Simulation summary

A neutral Sn-on-Ga antisite defect (Sn_Ga) in Nb₅GaSn₂ (C2/c, #15) (32-atom supercell, referenced to the pure elements) was studied in r2SCAN meta-GGA, where its defect formation enthalpy ΔH_f equals 1.01 eV. Within r2SCAN meta-GGA, neutral interstitial O (Oᵢ) in Ba₄Ni (Fdd2, #43) (Ni-rich limit, 30-atom supercell) is found to have a defect formation enthalpy ΔH_f of -4.28 eV. Within SevenNet-l3i5 (machine-learned potential), a neutral F interstitial in CsAgZrF6 (P312) (27-atom cell, from the pure elements) is found to have a defect formation enthalpy ΔH_f of -1.52 eV. A neutral Mg monovacancy (V_Mg) (next to 4 Mg and 4 Sc) in Mg₂ScZn (F4̄3m, #216) (32-atom supercell, referenced to the pure elements) was studied in DFT (PBEsol), where its defect formation enthalpy ΔH_f equals 0.02 eV. Within r2SCAN+rVV10, a neutral Co-on-Ni antisite defect (Co_Ni) (next to 4 Co and 8 Ni) in CoNi₆Cu (P4/mmm, #123) (32-atom supercell, referenced to the pure elements) is found to have a defect formation enthalpy ΔH_f of 0.00 eV. Within MS-PBEl, a neutral In monovacancy (V_In) in Ti₃Ir₄In (P4/mmm, #123) (32-atom supercell, referenced to the pure elements) (remark: doubtful: it includes the strain energy of another functional's geometry) is found to have a defect formation enthalpy ΔH_f of 2.04 eV. A neutral Sb vacancy (site 2 of 3) in Sn2BiSb3Te8 (Cm) (42-atom cell, from the pure elements) was studied in SevenNet-l3i5 (machine-learned potential) (remark: doubtful: it includes the strain energy of another functional's geometry), where its defect formation enthalpy ΔH_f equals 0.72 eV. Within HSE06 hybrid DFT, a neutral Ga vacancy (site 3 of 5) in InGa5P4As2 (Pm) (24-atom cell, from the pure elements) (remark: doubtful: it includes the strain energy of another functional's geometry) is found to have a defect formation enthalpy ΔH_f of 3.63 eV. A neutral Co-on-Se antisite defect (Co_Se) in Ti₆CoSe₂ (P31m, #157) (27-atom supercell, referenced to the pure elements) was studied in r2SCAN+rVV10 (remark: doubtful: it includes the strain energy of another functional's geometry), where its defect formation enthalpy ΔH_f equals 3.18 eV. Neutral interstitial Cu (Cuᵢ) in La₂PoH₄ (R3̄m, #166) (49-atom supercell, referenced to the pure elements) was studied in PET-MAD-S 1.6 (machine-learned potential), where its defect formation enthalpy ΔH_f equals 1.05 eV. A neutral Se monovacancy (V_Se) (site 1 of 4) in Hf₃TaSe₈ (P3̄m1, #164) (36-atom supercell, referenced to the pure elements) was studied in HSE06+D3(BJ) (remark: doubtful: it includes the strain energy of another functional's geometry), where its defect formation enthalpy ΔH_f equals 4.50 eV. Within DFT-LDA, a neutral O monovacancy (V_O) (site 1 of 2) in cadmium monoxide (Pmmn, #59) (Cd-rich limit, 24-atom supercell) (remark: doubtful: it includes the strain energy of another functional's geometry) is found to have a defect formation enthalpy ΔH_f of 0.72 eV. A neutral Li monovacancy (V_Li) (6-fold site) in Li₂NiO₆I (R3, #146) (40-atom supercell, referenced to the pure elements) was studied in HSE06 hybrid DFT (remark: doubtful: it includes the strain energy of another functional's geometry), where its defect formation enthalpy ΔH_f equals 4.46 eV. A neutral Ti-on-Hf antisite defect (Ti_Hf) (site 3 of 5) in ordered Hf₀.₆₂₅Ti₀.₃₇₅C (P1, #1) (48-atom supercell, referenced to the pure elements) was studied in r2SCAN+SOC (remark: doubtful: it includes the strain energy of another functional's geometry), where its defect formation enthalpy ΔH_f equals 0.37 eV. A neutral Hf-on-Sb antisite defect (Hf_Sb) (next to 3 Hf and 3 Zr) in ordered Hf₀.₂₅Zr₀.₇₅Sb₀.₅P₀.₅ (P3m1, #156) (32-atom supercell, referenced to the pure elements) was studied in DFT (PBEsol), where its defect formation enthalpy ΔH_f equals 4.49 eV. Within DFT (PBEsol), neutral interstitial N (Nᵢ) in FeSb₄ (C222₁, #20) (Fe-rich limit, 30-atom supercell) is found to have a defect formation enthalpy ΔH_f of 1.85 eV. A neutral C monovacancy (V_C) (site 4 of 6) in TiSi₂C₃ (Cm, #8) (48-atom supercell, referenced to the pure elements) was studied in HSE06 hybrid DFT, where its defect formation enthalpy ΔH_f equals 2.96 eV. Within r2SCAN meta-GGA, neutral interstitial Pb (Pbᵢ) in PuPb₂ (I4₁/amd, #141) (Pb-rich limit, 24-atom supercell) (remark: doubtful: it includes the strain energy of another functional's geometry) is found to have a defect formation enthalpy ΔH_f of 1.02 eV. Within SCAN+rVV10, a neutral Ta monovacancy (V_Ta) in Rb₂TaSCl₅ (I4mm, #107) (36-atom supercell, referenced to the pure elements) (remark: doubtful: it includes the strain energy of another functional's geometry) is found to have a defect formation enthalpy ΔH_f of 7.06 eV. A neutral Ge monovacancy (V_Ge) in SrAu₃Ge (C2/m, #12) (30-atom supercell, referenced to the pure elements) was studied in WC (remark: doubtful: it includes the strain energy of another functional's geometry), where its defect formation enthalpy ΔH_f equals 1.61 eV. Within DFT (PBEsol), a neutral Rb monovacancy (V_Rb) in RbAuZnS₂ (Cmme, #67) (30-atom supercell, referenced to the pure elements) is found to have a defect formation enthalpy ΔH_f of 2.72 eV. A neutral S-on-Se antisite defect (S_Se) (site 3 of 3) in ordered NbS₀.₅Se₁.₅ (P6̄m2, #187) (36-atom supercell, referenced to the pure elements) was studied in DFT-LDA (remark: doubtful: it includes the strain energy of another functional's geometry), where its defect formation enthalpy ΔH_f equals -0.61 eV. Within r2SCAN meta-GGA, a neutral Sc-on-Sn antisite (site 1 of 2) in ScPt12Sn3 (P4/mmm) (32-atom cell, from the pure elements) is found to have a defect formation enthalpy ΔH_f of -2.95 eV. A neutral Sc monovacancy (V_Sc) (12-fold site) in Sc₄O (Pm3̄m, #221) (O-rich limit, 35-atom supercell) was studied in r2SCAN+D3(BJ)-ATM (remark: doubtful: it includes the strain energy of another functional's geometry), where its defect formation enthalpy ΔH_f equals -0.13 eV. A neutral Mo-on-Al antisite defect (Mo_Al) (next to 6 Al, 2 Cu, 2 Mo and 2 W) in ordered W₀.₅Mo₁.₅CuAl₅ (Cmmm, #65) (32-atom supercell, referenced to the pure elements) was studied in MACE-MPA-0 (machine-learned potential), where its defect formation enthalpy ΔH_f equals 0.94 eV. Within DFT (PBEsol), a neutral Si vacancy in ScNb2Si2 (P4/mbm) (30-atom cell, from the pure elements) is found to have a defect formation enthalpy ΔH_f of 3.87 eV. A neutral S monovacancy (V_S) in Y₄PtSe₂S (P2/m, #10) (32-atom supercell, referenced to the pure elements) was studied in vdW-DF2 (remark: doubtful: it includes the strain energy of another functional's geometry), where its defect formation enthalpy ΔH_f equals 4.65 eV. Within PET-OMAD-S (machine-learned potential), a neutral Al vacancy in Pt2Pd5Al (Pbam) (32-atom cell, from the pure elements) is found to have a defect formation enthalpy ΔH_f of 3.96 eV. A neutral N vacancy (site 4 of 4) in Ga3Al3N4As2 (P3m1) (36-atom cell, from the pure elements) was studied in DFT (PBEsol), where its defect formation enthalpy ΔH_f equals 2.52 eV. Within optB86b-vdW, a neutral Mo monovacancy (V_Mo) (next to 4 Se and 2 Te) in TaMoSe₃Te (Pmm2, #25) (24-atom supercell, referenced to the pure elements) (remark: doubtful: it includes the strain energy of another functional's geometry) is found to have a defect formation enthalpy ΔH_f of 2.64 eV. Within DFT (PBEsol), a neutral In-on-P antisite defect (In_P) (site 4 of 4) in InAl₅P₄Sb₂ (P3m1, #156) (48-atom supercell, referenced to the pure elements) is found to have a defect formation enthalpy ΔH_f of 2.90 eV. A neutral Au-on-Pd antisite (site 1 of 6) in Pd15AuIn4 (P4/mmm) (40-atom cell, from the pure elements) was studied in r2SCAN meta-GGA (remark: doubtful), where its defect formation enthalpy ΔH_f equals -0.16 eV.